Calculated properties

When Sr3GeI2 in C2/m is calculated with r2SCAN+rVV10, the formation energy is -1.36 eV/atom. When Sn2SiSe4 in Pnma is calculated with r²SCAN, the formation energy is -0.45 eV/atom. When tetragonal IrCo3Mn2Si2 in P-4m2 is calculated with r²SCAN, the formation energy is -0.52 eV/atom. We ran HSE06 on cubic Ni2MgO3 in Fm-3m and found that its formation energy is -1.93 eV/atom. When monoclinic ReMo2Ti2ScCu12Cs6Te8Se12S4 in Pm is calculated with r²SCAN, the formation energy is -0.74 eV/atom. When tetragonal SnGe2O6 in P4_2/mnm is calculated with r2SCAN+rVV10, the formation energy is -1.88 eV/atom. When Ac2O3 in I-42d is calculated with r²SCAN, the formation energy is -3.52 eV/atom. When monoclinic Be2MgS3 in Cc is calculated with r²SCAN, the formation energy is -1.31 eV/atom. We ran r²SCAN on chalcopyrite BeGeP2 and found that its formation energy is -0.34 eV/atom. We ran r²SCAN on rhombohedral ThCaSb2 in R-3m and found that its formation energy is -1.22 eV/atom. When NbV7S14 in P-3 is calculated with r²SCAN, the formation energy is -1.11 eV/atom. When triclinic HeTi12Ge4 in P-1 (no spin) is calculated with r²SCAN, the formation energy is -0.27 eV/atom. When tetragonal AgCsS in P4/nmm is calculated with rev-vdW-DF2, the formation energy is -0.67 eV/atom. We ran r2SCAN+rVV10 on monoclinic Be7HgTe8 in Pm and found that its formation energy is -0.38 eV/atom. When RbK2Pt8 in P63/mmc is calculated with r²SCAN, the formation energy is -0.14 eV/atom. We ran HSE06 on monoclinic Cu2GeO3 in Cc and found that its formation energy is -0.97 eV/atom.